Calculated properties

r2SCAN+rVV10 with HSE06 band edges predicts that the point defect Nb_As in monoclinic As2Te3 (on the 4i site with 6 Te neighbours at a mean 2.87 Å) (remark: this method missed its lab check on levels) has an E_ZPL (electron capture, initial charge +2) of 0.40 eV, a reorganisation energy λ for electron capture by a centre of charge +2 of 0.19 eV, an average phonon energy ⟨ħω⟩ for electron trapping at a defect of charge +2 of 10 meV, a lower bound on the Huang–Rhys factor S for electron capture in charge state +2 of 20.3 and a classical barrier for nonradiative electron capture in the +2 charge state of 0.05 eV. RPBE on rescaled r2SCAN geometries predicts that a free-standing 0.8 nm thick (100) film of AuAl2 in Fm-3m (5 atomic layers, both faces Al-terminated, 300 K, current along [001]) (remark: not checked against measurements) has a ballistic Landauer conductance per width of 10.3 G₀/nm, a G_ballistic/A of 0.984 ×10¹⁵ S/m², a ballistic conductance per unit area relative to bulk of 1.35 and a conductivity relative to bulk at the same constant relaxation time of 1.00. DFT-r2SCAN gives Hf0.5Zr0.5O2 in the centrosymmetric orthorhombic Pbcn structure with scandium substituting for 3.12% of the cations and fluorine for 1.56% of the anions (stress-free, one quasi-random Zr16Hf15ScO63F cell) (remark: not checked against measurements) a computed energy band gap (counting any defect levels) of 5.06 eV. all-electron r2SCAN ΔSCF on r2SCAN+rVV10 geometries gives an O atom (bonded to H and C) of gaseous butanol (BuOH) (isolated molecule) a ΔEB(O 1s) relative to O bound to 2 H in H2O(g) of -1.23 eV.